Simulation summary

We ran r2SCAN on Ni3AgSi6 (R-3m) and found that its V/N is 13.8 A^3/atom.
We ran r²SCAN+rVV10 on In(HF2)F2 (C2/c) and found that its formation energy is -2.38 eV atom⁻¹.
When Pb4MgSe5 (R-3m) is calculated with r²SCAN shifted to the HSE06 gap+SOC, the no(589 nm) is 4.82 and the n (E ∥ c, λ = 589 nm) is 5.31.
We ran r2SCAN on Hf2AlSi (P21/m) and found that its average QTAIM charge of Hf is 1.22 e, its average QTAIM charge of Al is -0.04 e and its average QTAIM charge of Si is -2.40 e.
We ran r²SCAN+rVV10 on C11H15NO3 (P-1) and found that its electron DOS effective mass is 3.9 m_0, its effective density of states for electrons at T = 300 K is 1.9e+20 cm⁻³, its energy separation between the two lowest conduction bands is 0.25 eV, its mh is 3.9 m_0, its hole density-of-states effective mass is 5.3 m_0 and its effective density of states in the valence band at 300 K is 3.1e+20 cm⁻³.
When BiGa2BO6 (C2/c) is calculated with r2SCAN, the electron band mass is 1.90 m_0.
We ran HSE06 on KAm2F8 (C2/m) and found that its calculated band gap is 0.19 eV.
We ran r2SCAN on Pd8GaSi2 (C2/m) and found that its spectral width of the indefinite-permittivity range is 0.00 eV and its mean imaginary part of the interband dielectric function from 800 to 2500 nm is 29.
When C12H12N2O2 (P21/c) is calculated with r²SCAN+rVV10, the Vzz at the O nucleus is 16.2 ×10²¹ V/m², the η of the EFG at O is 0.90, the magnitude of the O quadrupole coupling constant is 10.0 MHz, the highest O NQR frequency is 2.69 MHz, the Vzz at the N nucleus is -8.33 ×10²¹ V/m² and the η of the EFG at N is 0.23.
We ran r2SCAN on Mn2CoSb (Imm2) and found that its average QTAIM charge of Mn is 0.43 e, its average QTAIM charge of Co is -0.21 e and its average QTAIM charge of Sb is -0.65 e.
When Fe5Ni3 (Fmmm) is calculated with r2SCAN, the average atomic basin volume of iron from Bader analysis is 11.1 Å³ and the average atomic basin volume of nickel from Bader analysis is 11.9 Å³.
We ran r2SCAN on La(SeO3)2 (P21/c) and found that its O 2p electron count per atom (filled states) is 4.8 and its barycentre of the filled part of the O 2p band referenced to the valence band edge Ev is -2.46 eV.
When MgTiSiO5 (Cc) is calculated with r²SCAN+SOC, the spin-splitting energy ΔE (VB) is 1 meV and the spin-orbit-induced spin splitting in the conduction band is 0.00 meV.
When Sc6CrRh5 (Immm) is calculated with r2SCAN, the net magnetization is 0.00 μ_B/atom.
We ran r²SCAN+rVV10 on Ba2Ge2Se5 (Pnma) and found that its nearest-neighbour Ge–Se distance is 2.33 Å and its nearest-neighbour Ba–Se distance is 3.35 Å.
We ran r2SCAN on Cu5Ge (Cmmm) and found that its average QTAIM charge of Cu is 0.01 e and its average QTAIM charge of Ge is -0.07 e.